Compound & Symmetry & Case & Theory & Remark & Result \\
\hline
the aqueous cleavage of the Ge-Ge bond of Ge(GeH3)(OH)2-GeH3 (a cluster model of germanium) by HF2⁻ & - & 1 further explicit water, etchant at 1 mol/L, associative path & r2SCAN-D4/SMD//B3LYP-D4 & this method missed its lab check; the change with temperature is unreliable; with so few waters the barrier may be far off; ωB97M-V's barriers for Ge and SiGe are far above those from measured etch rates & log10 of the Eyring rate constant per bond (s⁻¹) at 80 °C and 1 M etchant -4.2 \\
bixbyite indium(III) oxide & - & Te dopant on an O site, net spin moment: 0 μB for charge +2, 1 μB for charge +1 & DD-r2SCAN & one charge is never the lowest (negative U); the host also self-traps holes; such values missed their lab check & vertical emission energy for radiative hole capture at charge state +1 1.41 eV \\
amorphous In-Ga-Zn oxide (In:Ga:Zn = 3:2:1) & - & In atom (bonded to 5 O; 3.46 Å from the defect) at an O vacancy holding one H (charge +1; as H on metal; the missing O was bonded to 1 In, 1 Ga and 2 Zn; nearest metals In at 2.0 Å, Zn at 2.1 Å, Zn at 2.3 Å, Ga at 2.5 Å and In at 3.6 Å) & r²SCAN & such values missed their lab check, which had only other elements; a learned potential made the glass; includes a lasting rearrangement of the glass & ¹¹⁵In nuclear quadrupole coupling constant (C_Q) -189 MHz; EFG tensor asymmetry 0.71 \\
amorphous In-Ga oxide (In:Ga = 1:1) & - & O atom (bonded to 2 In and 2 Ga at 1.87 to 2.33 Å), defect-free, quenched sample 7 & r2SCAN with semicore states & such values missed their lab check; a learned potential made the glass & electric quadrupole coupling constant C_Q of the O-17 nucleus 3.62 MHz \\
a single Fe adatom on bare α-quartz SiO2(0001), closed by siloxane bridges & - & - & transition-state theory on r2SCAN+rVV10 & this method missed its lab check on barriers; a lower route may have been missed; the prefactor is assumed, and may be tenfold off; only a scale, as the barrier is under 3 kT & single-path hopping rate in the most favorable direction at 250 °C 5.6e+11 s⁻¹; single-path hopping rate in the most favorable direction at 400 °C 1.4e+12 s⁻¹ \\
P-site-doped InP (F-43m) with 6.1×10²⁰ N atoms per cm³ (3.12% of that sublattice) & - & without spin-orbit coupling, r2SCAN+rVV10 cell size and shape kept as before doping, periodically spaced neutral dopants & LAK on r2SCAN geometries & not checked against measurements & dopant-induced shift of the lowest CBM sublevel -0.475 eV; unfolding weight of the lowest-energy CBM sublevel 64 %; change in energy on doping of the second-lowest level arising from the conduction band edge splitting 0.424 eV; spectral weight of the second-lowest level of the split conduction band edge 29 % \\
non-crystalline Ga-Zn oxide of metal composition Ga:Zn = 1:1 & - & nearest metal to an H on metal at an O vacancy holding one H (charge +1) & r²SCAN & such values missed their lab check; a learned potential made the glass & mean abs(C_Q) of ⁷¹Ga for 14 sites with Ga as that atom 17.0 MHz; lowest absolute value of e²qQ/h (C_Q) for ⁷¹Ga among 14 such sites occupied by gallium 9.1 MHz; maximum absolute ⁷¹Ga quadrupolar coupling constant C_Q among 14 sites where that atom is Ga 30.6 MHz; site-to-site variation (1σ) in the magnitude of the ⁷¹Ga nuclear quadrupole coupling constant C_Q among 14 gallium sites 5.9 MHz \\
HZO & Pc, No. 7 & La dopant on a Hf site, polar orthorhombic phase, Hf and Zr in alternate (001) planes, charge +2, spin 3/2, about C1 symmetry, nucleus: Zr with 7 O at 2.03 to 2.28 Å, 8.26 Å from the atom with the most spin & r2SCAN on HSE06 geometries & a lower, rearranged state exists; the defect's images may have set the spin's place; the isotropic part lacks core polarization; in a test radical the isotropic part was over 25% off the all-electron value & axial hyperfine parameter b of ⁹¹Zr (defined by A∥ = a + 2b) -1.91 MHz \\
P diffusion along the Σ3(111)[1$\bar{1}$0] symmetric tilt GB in fcc Rh & - & - & GGA-PBEsol & the same calculation in r2SCAN missed its lab check & migration energy of the P–vacancy pair on Rh sites along [1$\bar{1}$0] 0.76 eV; migration energy of the P–vacancy pair on Rh sites along [11$\bar{2}$] 0.76 eV; activation energy for migration of the P interstitial or interstitialcy along [1$\bar{1}$0] 1.56 eV; activation energy for migration of the P interstitial or interstitialcy along [11$\bar{2}$] 1.56 eV \\
(V_N + 2H) defect near the interface of Si$_2$N$_2$O with the Si(001) substrate & - & 0.2 Å from interface 1 on the Si side & HSE & one site in one model; the passivant doesn't stay bonded at the defect; this method missed its lab check & energy of the +1/0 charge transition level above the valence-band maximum of silicon 0.90 eV \\
cubic AlOs & Pm$\bar{3}$m, No. 221 & Pd diffusing by the vacancy mechanism, substituting for Os, as a complex with a vacant Os site & RPBE on r2SCAN geometries & not checked against measurements; an upper bound; activation energies built on it missed their lab check & 3D migration barrier 2.88 eV; maximum saddle-point energy of the dopant-moving jumps, with the lowest dopant–vacancy pair as zero 1.98 eV \\
Co(CO)(NO)* → Co(NO)* + CO* on O-precovered (11.0 nm⁻²) Al/Co-terminated CoAl(110) & - & in-plane cell area 0.91 nm² & harmonic transition-state theory on rev-vdW-DF2 & this method missed its lab check on clean surfaces' barriers; the surface itself rearranges; the layer rearranges into a higher form than its reference, and a lower one may exist; the program warned about an electronic state & log10 k$_b$ (s⁻¹ per site, unit coverages) at 300 °C 3.9 \\
m-hafnia & - & Sn dopant on a Hf site complexed with a Ti dopant on a Hf site, charge -1, spin 1/2, about C1 symmetry, nucleus: Hf with 7 O at 2.05 to 2.25 Å, 3.38 Å from the atom with the most spin & DD-PBE0 on HSE06 geometries & - & spin density integrated over the atom's Voronoi cell 0.003 electrons \\
gas-phase ligand exchange PtH(CH$_3$)(cod) + AlH$_3$ → PtH$_2$(cod) + AlH$_2$(CH$_3$) & - & cod: 1,5-cyclooctadiene & PW6B95-D3(BJ)//ωB97X-D3(BJ) & not checked against measurements; one step's saddle wasn't found in DFT & enthalpy change at 298 K from the separated reactants to the singlet activated complex of step 1 of 2 -68.8 kJ mol⁻¹ \\
tetragonal zirconium orthosilicate & I4$_1$/amd, No. 141 & F dopant on an O site complexed with a P dopant on a Si site, charge -1, spin 1/2, about C1 symmetry, nucleus: O with 1 Si at 1.62 Å and 2 Zr at 2.12 to 2.33 Å, 2.33 Å from the atom with the most spin & r2SCAN on HSE06 geometries & this charge is never the stable one; in a test radical the isotropic part was over 25% off the all-electron value & isotropic hyperfine parameter a for ¹⁷O -8.47 MHz; axial component of the ¹⁷O hyperfine tensor, (A∥ − A$_{iso}$)/2 -0.85 MHz \\
TaIr & Pmma & (010) top surface, current along [001], single crystal with fully diffuse surfaces & PBEsol + a Boltzmann size-effect model & not checked against measurements; its bulk resistivity comes from a calculation that missed its lab check; the lattice has imaginary phonons at 295 K in one or more functionals & film resistivity ρ at t = 5 nm, T = 295 K 32.4 μΩ cm; film resistivity ρ at t = 10 nm, T = 295 K 29.2 μΩ cm; film resistivity ρ at t = 20 nm, T = 295 K 27.6 μΩ cm \\
polar orthorhombic (Pca21) Hf0.5Zr0.5O2 with Al on 6.25% of the cation sites and Cl on 3.12% of the anion sites & - & stress-free, one quasi-random Hf15Zr15Al2O62Cl2 cell & r2SCAN+rVV10 & - & crystal density 7.884 g/cc; effective polar phonon wavenumber 295 cm⁻¹ \\
6-atom niobium cluster on the (110) surface of molybdenum & - & before reaction with the surface & RPBE & the same calculation in r2SCAN+rVV10 missed its lab check & relative energy of the upright or heaped isomer with respect to the flat-lying isomer 1.47 eV \\
the reaction Si2H6* → SiH3SiH2* + H* on Si-terminated tetragonal MoSi2(112) precovered with 8.1 Cl per nm² & - & 1.24 nm² cell & harmonic transition-state theory on rev-vdW-DF2 & this method missed its lab check on clean surfaces' barriers; the layer has a lower arrangement that the search missed; the saddle has no imaginary mode on a rigid slab; the surface itself rearranges; the layer rearranges into a higher form than its reference, and a lower one may exist; may include a further rebuilding of the surface & log10 of the reactive sticking coefficient at 300 °C, neglecting site blocking by the layer -8.1 \\
out-diffusion of nitrogen at the stepped (10$\bar{1}$5) surface of ruthenium & - & N coverage 4.9 nm⁻² (5 per cell), least strongly bound atom, lowest-energy site at depth 2.15–4.3 Å → lowest-energy subsurface site at depth ≤ 2.15 Å, others stay on the surface & r2SCAN+rVV10 on rescaled rev-vdW-DF2 geometries & not checked against measurements; not the effective barrier, as the route passes a lower minimum that would trap the atom & energy of the saddle point relative to the starting site, without zero-point energy 1.12 eV \\
wurtzite zinc(II) oxide & P6$_3$mc, No. 186 & Ag dopant on a Zn site complexed with a Li dopant on a Zn site, charge -1, spin 1/2, about Cs symmetry, nucleus: Zn with 4 O at 1.92 to 1.98 Å, 3.21 Å from the atom with the most spin, mean of 2 alike & DD-PBE0 on HSE06 geometries & - & ⁶⁷Zn quadrupolar coupling constant C$_Q$ -6.62 MHz; spin density integrated over the atom's Voronoi cell 0.001 electrons \\
wurtzite AlN & P63mc & Y on Al's site next to a vacancy of Al, charge -1, spin 1, about Cs symmetry, nucleus: Al with 4 N at 1.87 to 1.89 Å, 1.88 Å from the atom with the most spin, mean of 2 alike & r2SCAN on HSE06 geometries & the isotropic part lacks core polarization & isotropic hyperfine parameter a for ²⁷Al -11.5 MHz; ²⁷Al anisotropic hyperfine constant b (A∥ = a + 2b) 0.68 MHz \\
the aqueous conversion of [Ti(C6H13NO3)(OH)2] (octahedral, singlet, ligand bound by 2 alcohol O, 1 alcohol OH and 1 amine N, protonated at coordinated alcohol O) to [Ti(C6H12NO3)(OH)] (trigonal bipyramidal, singlet, ligand bound by 3 alcohol O and 1 amine N) & - & balanced by liquid water; ligand, in any protonation state: triethanolamine & ωB97M-V/SMD//B3LYP-D4 with 12 explicit outer waters and a learned potential's vibrations & not checked against measurements; unsure by about 10 kJ/mol & standard ΔG at 25 °C 2.0 kJ mol⁻¹ \\
B at the coincidence interface of Ru(0001) with β-Si3N4(0001) & - & substituting for Ru 1.0 Å from the interface plane, one solute atom per 1.58 nm², matched at 25:3 surface cells, rotated by 30°, Si3N4 strained by 2.6% and 2.6% & r²SCAN & not checked against measurements; an idealized interface, with no sites tried inside the Si3N4 & segregation energy with respect to the interstitial solute in bulk Ru (negative if bound) -0.74 eV \\
alpha-aluminum oxide & R$\bar{3}$c, No. 167 & Hf dopant on an Al site, -1 charge state, 1 × 10²⁰ defects per cm³, excluding scattering by free carriers, isotropic average & r2SCAN + T-matrix and Boltzmann transport & this method missed its lab check on dopants that give free carriers; the defect's scattering is probably a little low; may not be converged in the phonon mesh & κ$_L$ (300 K, defect IFC perturbation only) 29.1 W/mK \\
rutile SnO2 & P42/mnm & Ta on Sn's site next to a vacancy of Sn, in its lowest form at each charge & r²SCAN & the supercell may bias an open shell's anisotropy; not checked against measurements & minimum principal component of the elastic dipole tensor, charge state -2, Fermi level at the valence band maximum (positive for expansion) 1.1 eV; intermediate principal value of the elastic dipole tensor (positive = expansive) for charge state -2, Fermi level at the VBM 5.8 eV; P$_1$ in the -2 charge state for E$_F$ = E$_v$ (elastic dipole principal values ordered P$_1$ ≥ P$_2$ ≥ P$_3$, positive for dilatation of the crystal) 11.6 eV \\
Re-doped Cu Σ5 (310)[001] symmetric tilt grain boundary (fcc) & - & 0.81 nm² per solute atom & RPBE & only its sign in r2SCAN was checked against measurements & Rice-Wang embrittlement energy per solute atom, signed negative for embrittlers and positive for cohesion enhancers, solute at its lowest-energy site on either fracture surface -0.12 eV \\
gaseous SF2Cl & - & name: chlorodifluorosulfur & G0W0@ωB97X-D3(BJ)//ωB97X-D3(BJ) & not checked against measurements & negative of the energy of occupied level 7 relative to vacuum, counted from the highest, degenerate levels grouped 15.7 eV; negative of the energy of occupied level 8 relative to vacuum, counted from the highest, degenerate levels grouped 16.4 eV; negative of the energy of occupied level 9 relative to vacuum, counted from the highest, degenerate levels grouped 16.5 eV; negative of the energy of occupied level 10 relative to vacuum, counted from the highest, degenerate levels grouped 18.0 eV; negative of the energy of occupied level 11 relative to vacuum, counted from the highest, degenerate levels grouped 18.6 eV; negative of the energy of occupied level 12 relative to vacuum, counted from the highest, degenerate levels grouped 18.9 eV \\
Si3N4 on the polar faces of GaN & - & N dangling bond (backed by two Si and one Ga) (charge 0; spin moment 1 μB; 1.2 Å into the amorphous Si3N4 from the interface at the Ga face (0001) of GaN; nearest its centre are N at 0.0 Å, Si at 1.7 Å and Si at 1.8 Å) in a stack & PBEsol on HSE06 geometries & atoms' shifts narrowly missed their lab check; one small model of the interface; the carrier is trapped on other atoms nearby & initial-state Ga 2p BE with the defect minus that without it, for one atom 3.2 Å from the defect center -0.07 eV; initial-state Si 2p BE with the defect minus that without it, for one atom 3.3 Å from the defect center -0.09 eV; initial-state N 1s BE with the defect minus that without it, for one atom 3.5 Å from the defect center -0.10 eV; initial-state Ga 2p BE with the defect minus that without it, for one atom 3.6 Å from the defect center -0.05 eV \\
complexation equilibrium [Cd(C$_2$H$_4$NO$_2$)(H$_2$O)$_4$]⁺ + C$_2$H$_4$NO$_2$⁻ ⇄ [Cd(C$_2$H$_4$NO$_2$)$_2$(H$_2$O)$_2$] + 2 H$_2$O in water & - & ligand, in any protonation state: glycinate & PBE0-D3(BJ)/SMD//B3LYP-D4 with no outer waters & the same calculation in ωB97M-V/SMD missed its lab check; the method's mean absolute error on like measurements is 10.0 log units & log K for binding at 25 °C 10.5 \\
cubic Y2O3 & Ia-3 & Zr on Y's site next to a vacancy of Y, charge -1, spin 1/2, on the Y site with 6 O at a mean 2.28 Å and the Y site with 6 O at a mean 2.28 Å, about C1 symmetry, nucleus: Zr with 6 O at 1.98 to 2.28 Å, part of the defect, 5.71 Å from the atom with the most spin & PBEsol on HSE06 geometries & this charge is never the stable one; the isotropic part is numerically unsure by about 3 MHz; the isotropic part lacks core polarization & ⁹¹Zr Fermi contact term A$_{iso}$ -0.04 MHz \\
cleavage of SiCl$_4$* into SiCl$_3$* + Cl* on a Mo$_3$Si(110) slab terminated by Si and pre-covered by 3.7 PF$_3$ per nm² & - & in-plane cell area 1.35 nm² & harmonic transition-state theory on rev-vdW-DF2 & this method missed its lab check on clean surfaces' barriers; a lower path may have been missed; DFT didn't follow the whole path; may be too fast, as any rise to the separated fragments isn't counted & log10 k$_f$(200 °C) in s⁻¹ 3.2; log10 k$_f$(300 °C) in s⁻¹ 4.7; log10 k$_f$(400 °C) in s⁻¹ 5.8; log10 of the reactive sticking coefficient at 300 °C, neglecting site blocking by the layer -7.0 \\